Simulation summary

At the r2SCAN+U+rVV10 level, tungsten technetium chloride (WTcCl6) [C2/m] shows an E_f of -1.0 eV atom⁻¹. At the r2SCAN level, ordered Rb0.5Li0.5PO3 [C2] shows an E_f of -2.4 eV atom⁻¹. According to r2SCAN+U, rubidium titanium fluoride (Rb2TiF6) [P-3m1] has an E_f of -3.5 eV atom⁻¹. According to r2SCAN, zirconium niobium carbide (ZrNbC2) [R-3m] has an E_f of -0.8 eV atom⁻¹. According to r2SCAN, VClF2 [Pnma] has an E_f of -2.7 eV atom⁻¹. At the PBE level, sodium chromium sulfide (Na2CrS2) [Cmc21] shows an E_f of -0.8 eV atom⁻¹. At the r2SCAN level, RbZnP3O9 [R3] shows an E_f of -2.2 eV atom⁻¹. According to r2SCAN, cesium nickel sulfide (Cs2Ni3S2) [R-3m] has an E_f of -0.6 eV atom⁻¹. According to r2SCAN, Cr2GeC MAX phase has an E_f of 0.0 eV atom⁻¹. At the r2SCAN level, Li2B11C3 [Pm] shows an E_f of -0.1 eV atom⁻¹. At the r2SCAN level, molybdenum hydride (MoH) [F-43m] shows an E_f of 0.2 eV atom⁻¹. According to r2SCAN+U, CoAuF6 [I4/m] has an E_f of -1.6 eV atom⁻¹. According to r2SCAN+U, VPO4·H2O [C2/c] has an E_f of -2.1 eV atom⁻¹. According to r2SCAN, ZrTa5B4C4 [R-3m] has an E_f of -0.8 eV atom⁻¹. According to r2SCAN, KMn4AsS3 [Amm2] has an E_f of -1.0 eV atom⁻¹. According to r2SCAN+rVV10, ordered B2Se1.5S1.5 [P63/m] has an E_f of -0.3 eV atom⁻¹.